First-principles data

When an O vacancy holding one H (charge 0; as H on metal; the missing O was bonded to 2 Ga and 1 Zn; nearest metals Ga at 1.7 Å, Zn at 2.0 Å, Ga at 2.8 Å, Ga at 3.3 Å and Ga at 3.3 Å) in a-In–Ga–Zn–O with cation ratio In:Ga:Zn = 1:3:2 is calculated with DFT-HSE06 (remark: not checked against measurements; a learned potential made the glass; it may ionize in a larger cell), the energy relative to the average of the two neighboring charge states (positive if this form is never stable) is 0.63 eV.
We ran DFT-HSE06 on an O vacancy (charge +1; the missing O was bonded to 4 Zn; nearest metals Zn at 1.8 Å, Zn at 2.0 Å, Zn at 2.2 Å, Zn at 2.7 Å and Zn at 3.6 Å) in amorphous Ga-Zn oxide (Ga:Zn = 1:5) (remark: not checked against measurements; a learned potential made the glass) and found that its energy relative to the average of the two neighboring charge states (positive if this form is never stable) is 0.33 eV.
We ran DFT-HSE06 on an O vacancy holding two H (charge +1; as H2; the missing O was bonded to 1 In and 2 Ga; nearest metals Ga at 1.9 Å, Ga at 2.2 Å, In at 2.4 Å, Ga at 3.3 Å and Ga at 3.6 Å) in a-InGaO (In:Ga = 1:5) (remark: not checked against measurements; a learned potential made the glass) and found that its energy relative to the average of the two neighboring charge states (positive if this form is never stable) is 1.89 eV.
When an O vacancy (charge +1; the missing O was bonded to 3 In and 1 Ga; nearest metals In at 1.8 Å, Ga at 2.0 Å, In at 2.5 Å, In at 2.6 Å and Zn at 3.2 Å) in InGaZnO4 (amorphous, low density, 5.53 g/cm³) is calculated with DFT-HSE06 (remark: not checked against measurements; a learned potential made the glass), the energy relative to the average of the two neighboring charge states (positive if this form is never stable) is 0.71 eV.
When an O vacancy (charge +1; the missing O was bonded to 2 Ga and 1 Zn; nearest metals Ga at 1.8 Å, Zn at 2.1 Å, Ga at 2.6 Å, Zn at 3.2 Å and Ga at 3.5 Å) in a-GaZnO (Ga:Zn = 1:1) is calculated with DFT-HSE06 (remark: not checked against measurements; a learned potential made the glass), the energy relative to the average of the two neighboring charge states (positive if this form is never stable) is 0.63 eV.
We ran DFT-HSE06 on an O vacancy holding one H (charge 0; as H on metal; the missing O was bonded to 3 Ga; nearest metals Ga at 1.8 Å, Ga at 2.0 Å, Ga at 2.1 Å, Ga at 3.2 Å and Ga at 3.4 Å) in a-GaZnO (Ga:Zn = 5:1) (remark: not checked against measurements; a learned potential made the glass; it may ionize in a larger cell) and found that its energy relative to the average of the two neighboring charge states (positive if this form is never stable) is 0.61 eV.
When an O vacancy holding one H (charge 0; as H on metal; the missing O was bonded to 3 Ga; nearest metals Ga at 1.7 Å, Ga at 1.9 Å, Ga at 2.1 Å, Zn at 2.6 Å and Zn at 3.4 Å) in amorphous Ga-Zn oxide (Ga:Zn = 1:2) is calculated with DFT-HSE06 (remark: not checked against measurements; a learned potential made the glass; it may ionize in a larger cell), the energy relative to the average of the two neighboring charge states (positive if this form is never stable) is 0.52 eV.
We ran DFT-HSE06 on an O vacancy (charge +1; the missing O was bonded to 1 In and 3 Zn; nearest metals In at 2.1 Å, Zn at 2.2 Å, Zn at 2.5 Å, Zn at 2.7 Å and Zn at 3.3 Å) in amorphous In-Ga-Zn oxide (In:Ga:Zn = 3:1:1) (remark: not checked against measurements; a learned potential made the glass; it may ionize in a larger cell) and found that its energy relative to the average of the two neighboring charge states (positive if this form is never stable) is 0.22 eV.
We ran DFT-HSE06 on an O vacancy holding one H (charge 0; as H on metal; the missing O was bonded to 2 In, 1 Ga and 1 Zn; nearest metals Zn at 1.9 Å, In at 1.9 Å, Zn at 2.7 Å, In at 2.7 Å and In at 3.5 Å) in a-In–Ga–Zn–O with cation ratio In:Ga:Zn = 4:1:1 (remark: not checked against measurements; a learned potential made the glass; it may ionize in a larger cell) and found that its energy relative to the average of the two neighboring charge states (positive if this form is never stable) is 0.94 eV.
We ran DFT-HSE06 on an O vacancy holding one H (charge 0; as H on metal; the missing O was bonded to 1 Ga and 3 Zn; nearest metals Zn at 1.8 Å, Ga at 1.9 Å, Zn at 2.2 Å, Zn at 2.7 Å and Zn at 3.5 Å) in amorphous In-Ga-Zn oxide (In:Ga:Zn = 1:3:6) (remark: not checked against measurements; a learned potential made the glass; it may ionize in a larger cell) and found that its energy relative to the average of the two neighboring charge states (positive if this form is never stable) is 0.56 eV.
When an O vacancy (charge +1; the missing O was bonded to 1 In and 2 Ga; nearest metals Ga at 1.7 Å, Ga at 1.9 Å, In at 2.6 Å, Ga at 3.1 Å and Zn at 3.4 Å) in a-In–Ga–Zn–O with cation ratio In:Ga:Zn = 2:1:2 is calculated with DFT-HSE06 (remark: not checked against measurements; a learned potential made the glass), the energy relative to the average of the two neighboring charge states (positive if this form is never stable) is 0.78 eV.
We ran DFT-HSE06 on an O vacancy (charge +1; the missing O was bonded to 1 Ga and 2 Zn; nearest metals Zn at 1.5 Å, Ga at 2.0 Å, Zn at 2.8 Å, Ga at 3.0 Å and Zn at 3.1 Å) in a-GaZnO (Ga:Zn = 2:1) (remark: not checked against measurements; a learned potential made the glass) and found that its energy relative to the average of the two neighboring charge states (positive if this form is never stable) is 0.83 eV.
When an O vacancy holding one H (charge 0; as H on metal; the missing O was bonded to 3 In; nearest metals In at 2.0 Å, In at 2.2 Å, In at 2.4 Å, Zn at 3.4 Å and Zn at 3.5 Å) in a-In–Ga–Zn–O with cation ratio In:Ga:Zn = 3:1:2 is calculated with DFT-HSE06 (remark: not checked against measurements; a learned potential made the glass; it may ionize in a larger cell), the energy relative to the average of the two neighboring charge states (positive if this form is never stable) is 0.50 eV.
We ran DFT-HSE06 on an O vacancy (charge +1; the missing O was bonded to 2 Ga and 1 Zn; nearest metals Ga at 1.6 Å, Ga at 2.0 Å, Zn at 2.3 Å, Zn at 3.5 Å and Ga at 3.6 Å) in amorphous In-Ga-Zn oxide (In:Ga:Zn = 1:1:2) (remark: not checked against measurements; a learned potential made the glass) and found that its energy relative to the average of the two neighboring charge states (positive if this form is never stable) is 1.36 eV.
We ran DFT-HSE06 on an O vacancy (charge +1; the missing O was bonded to 2 In and 2 Ga; nearest metals In at 2.1 Å, Ga at 2.3 Å, In at 2.3 Å, Ga at 2.4 Å and In at 3.0 Å) in a-In–Ga–Zn–O with cation ratio In:Ga:Zn = 3:2:1 (remark: not checked against measurements; a learned potential made the glass; it may ionize in a larger cell) and found that its energy relative to the average of the two neighboring charge states (positive if this form is never stable) is 0.17 eV.
When an O vacancy holding one H (charge 0; as H on metal; the missing O was bonded to 3 In; nearest metals In at 2.0 Å, In at 2.0 Å, In at 2.7 Å, In at 3.4 Å and In at 3.5 Å) in a-InZnO (In:Zn = 2:1) is calculated with DFT-HSE06 (remark: not checked against measurements; a learned potential made the glass; it may ionize in a larger cell), the energy relative to the average of the two neighboring charge states (positive if this form is never stable) is 1.82 eV.
When an O vacancy (charge +1; the missing O was bonded to 3 Ga; nearest metals Ga at 1.7 Å, Ga at 1.9 Å, Ga at 2.6 Å, Zn at 3.4 Å and Ga at 3.4 Å) in a-In–Ga–Zn–O with cation ratio In:Ga:Zn = 1:4:1 is calculated with DFT-HSE06 (remark: not checked against measurements; a learned potential made the glass), the energy relative to the average of the two neighboring charge states (positive if this form is never stable) is 1.86 eV.
We ran DFT-HSE06 on an O vacancy (charge +1; the missing O was bonded to 1 In and 2 Ga; nearest metals Ga at 1.9 Å, In at 2.6 Å, Ga at 2.8 Å, In at 3.2 Å and Ga at 3.5 Å) in a-In–Ga–Zn–O with cation ratio In:Ga:Zn = 2:3:1 (remark: not checked against measurements; a learned potential made the glass; it may ionize in a larger cell) and found that its energy relative to the average of the two neighboring charge states (positive if this form is never stable) is 1.01 eV.
When an O vacancy (charge +1; the missing O was bonded to 2 In and 2 Zn; nearest metals In at 2.0 Å, Zn at 2.4 Å, In at 2.5 Å, Zn at 2.7 Å and Zn at 2.8 Å) in a-InZnO (In:Zn = 1:3) is calculated with DFT-HSE06 (remark: not checked against measurements; a learned potential made the glass; it may ionize in a larger cell), the energy relative to the average of the two neighboring charge states (positive if this form is never stable) is 0.94 eV.
We ran DFT-HSE06 on an O vacancy (charge +1; the missing O was bonded to 4 Zn; nearest metals Zn at 1.8 Å, Zn at 1.8 Å, Zn at 1.9 Å, Zn at 2.1 Å and Ga at 3.4 Å) in a-In–Ga–Zn–O with cation ratio In:Ga:Zn = 5:1:6 (remark: not checked against measurements; a learned potential made the glass; it may ionize in a larger cell) and found that its energy relative to the average of the two neighboring charge states (positive if this form is never stable) is 0.41 eV.